Calculated properties

DFT-r2SCAN predicts that KGaF3 in P-31m has a crystal density of 2.54 g/cm^3, an energy relative to competing phases of 74 meV atom⁻¹ and a crystal binding energy relative to isolated atoms of 4.04 eV atom⁻¹.

r²SCAN+rVV10 gives K2SnS3 in Cmcm a crystal density of 2.83 g/cm^3 and a crystal binding energy relative to isolated atoms of 3.48 eV atom⁻¹.

r²SCAN+D4 gives WMoO6 in P4mm a crystal density of 5.59 g/cm^3 and an energy relative to competing phases of 40 meV atom⁻¹.

r²SCAN+rVV10 predicts that Cs2Zn10P3Br13 in Pc has a crystal density of 4.29 g/cm^3, an energy relative to competing phases of 3 meV atom⁻¹ and a crystal binding energy relative to isolated atoms of 2.71 eV atom⁻¹.

vdW-DF-cx predicts that RbLiSnO2 in C2/m has a crystal density of 4.25 g/cm^3 and an energy relative to competing phases of 36 meV atom⁻¹.

r²SCAN+rVV10 predicts that CsAuO2 in Cmcm has a crystal density of 6.39 g/cm^3, an energy relative to competing phases of 23 meV atom⁻¹ and a crystal binding energy relative to isolated atoms of 3.46 eV atom⁻¹.

r²SCAN+rVV10 predicts that LiGaSi2N4 in Pc has a crystal density of 3.98 g/cm^3, an energy relative to competing phases of 0 meV atom⁻¹ and a crystal binding energy relative to isolated atoms of 5.39 eV atom⁻¹.

DFT-PBE gives SrLaTe2 in P4/nmm a crystal density of 5.61 g/cm^3, an energy relative to competing phases of 20 meV atom⁻¹, a crystal binding energy relative to isolated atoms of 4.32 eV atom⁻¹ and a N(E_F) of 0.37 per eV per atom.

DFT-r2SCAN gives NiBeSi3 in P3m1 a crystal density of 3.29 g/cm^3, an energy relative to competing phases of 234 meV atom⁻¹, a crystal binding energy relative to isolated atoms of 4.50 eV atom⁻¹ and a N(E_F) of 0.31 per eV per atom.

DFT-r2SCAN predicts that KAlSn in P-6m2 has a crystal density of 3.00 g/cm^3, an energy relative to competing phases of 61 meV atom⁻¹ and a crystal binding energy relative to isolated atoms of 2.76 eV atom⁻¹.

DFT-r2SCAN gives CuInTe2 in I-42d a crystal density of 5.94 g/cm^3, an energy relative to competing phases of -31 meV atom⁻¹ and a crystal binding energy relative to isolated atoms of 3.07 eV atom⁻¹. Measurements on it find a density of 6 g/cm³ (chalcopyrite) and a cohesive energy of 2.78 eV per atom (mass spectrometry).

DFT-r2SCAN gives ScZnAl in Imma a crystal density of 4.42 g/cm^3, a crystal binding energy relative to isolated atoms of 3.50 eV atom⁻¹ and a N(E_F) of 0.73 per eV per atom.